Calculated properties

According to HSE06 hybrid DFT, CaPtAl3 (I4mm, #107) has an atomic volume of 19.7 Å³/atom.
According to r2SCAN meta-GGA, tristrontium diphosphide (Sr3P2) (C2/m, #12) has an atomic volume of 32.7 Å³/atom.
At the SevenNet-l3i5 (machine-learned potential) level, Mg2Ga2O5 (R3m, #160) shows an atomic volume of 11.3 Å³/atom.
According to r2SCAN meta-GGA, Pb2ZnSn3Se6 (C2/m) has an atomic volume of 27.3 Å³/atom.